[DFT-HSE06] Au2AgZn (space group P4/mmm), (110) surface, 8.3 Å film (remark: doubtful: it includes the strain energy of another functional's geometry): surface energy per unit area = 0.9 J m⁻²
[DFT-PBEsol] Pt7V (space group I4/mmm), (100) face, 9.7-Å-thick slab: surface energy per unit area = 2.4 J m⁻²
[DFT-r2SCAN] RhY3 (space group Pnma), (100) face, 10.6-Å-thick slab: surface energy per unit area = 1.3 J m⁻²
[DFT-HSE06] PbBiO2F (space group P21/m), (010) surface, 7.7 Å film: surface energy per unit area = 0.2 J m⁻²
[MACE-MPA-0 (machine-learned potential)] C4Ta3Ti (space group R-3m), (11-20) face, 4.7-Å-thick slab: surface energy per unit area = 3.1 J m⁻²
[DFT-PBEsol] As2Nb3P2Ta (space group Cm), (010) face, 5.1-Å-thick slab: surface energy per unit area = 2.8 J m⁻²
[DFT-PBEsol] holmium nickel borocarbide (space group I4/mmm), (100) face, 5.2-Å-thick slab: surface energy per unit area = 2.4 J m⁻²
[vdW-DF-cx] AuBiSn (space group F-43m), (110) face, 12.1-Å-thick slab (remark: doubtful: it includes the strain energy of another functional's geometry): surface energy per unit area = 0.6 J m⁻²
[PET-OMat-S (machine-learned potential)] Co3FePd3 (space group Imm2), (010) face, 3.5-Å-thick slab: surface energy per unit area = 1.9 J m⁻²
[r²SCAN+rVV10] Co5NiAl6 (space group P2/m), (100) surface, 18.0 Å film (remark: doubtful: it includes the strain energy of another functional's geometry): surface energy per unit area = 2.5 J m⁻²
[SCAN+rVV10] MgCdS2 (space group Pmmn), (010) surface, 10.6 Å film (remark: doubtful: it includes the strain energy of another functional's geometry): surface energy per unit area = 0.6 J m⁻²
[DFT-r2SCAN] Hf4TiN5 (space group I4/m), (001) surface, 6.7 Å film: surface energy per unit area = 1.6 J m⁻²
[BEEF-vdW] CoPt2W (space group I4/mmm), (100) face, 3.8-Å-thick slab (remark: doubtful: it includes the strain energy of another functional's geometry): surface energy per unit area = 2.3 J m⁻²
[PET-MAD-S 1.6 (machine-learned potential)] CaLa2Zn (space group P4mm), (110) surface, 7.7 Å film: surface energy per unit area = 0.7 J m⁻²
[LDA (VWN)] NbPd2 (space group I4/mmm), (110) face, 7.1-Å-thick slab (remark: doubtful: it includes the strain energy of another functional's geometry): surface energy per unit area = 2.1 J m⁻²
[SevenNet-0+D3(BJ) (machine-learned potential)] HgS2Zn (space group Pna2_1), (010) face, 11.9-Å-thick slab: surface energy per unit area = 0.5 J m⁻²